| Formula | Space group | System | Functional | Remark | Log10 of the vacancies per host atom needed to trap half of the C (100 °C) | Log10 of the vacancies per host atom needed to trap half of the C (400 °C) | Log10 of the vacancies per host atom needed to trap half of the C (800 °C) |
|---|---|---|---|---|---|---|---|
| orthorhombic Ni1 Si1 | Pnma, #62 | C bound to the Ni vacancy | r2SCAN meta-GGA | not checked against measurements | -25.5 | -14.1 | -8.8 |